{"formula": "CsRbNaYCl6", "sg": "F-43m", "xc": "GGA-PBEsol", "min. optical phonon freq. at Γ (imag. as negative) [1/cm]": -38.36, "average ε_∞": 2.789, "static refractive index n(0) averaged over directions": 1.670, "optical birefringence (extraordinary minus ordinary)": 0.000}